DFT results

* sodium hexafluorophosphate (space group Fm-3m), (001) slab, 7.8 Å film: PBE+D3(BJ) (remark: doubtful: it includes the strain energy of another functional's geometry) surface energy 0.15 J/m²
* AlAs3Ga3In2Sb3 (space group Cm): DFT-r2SCAN crystal density 5.298 g/cm^3, average nearest-neighbour interatomic distance 2.548 angstrom, a-axis lattice constant 22.14 angstrom, unit-cell parameter b 4.248 angstrom, c-axis length 7.038 angstrom, ∠(a, c) of the conventional cell 90.19 deg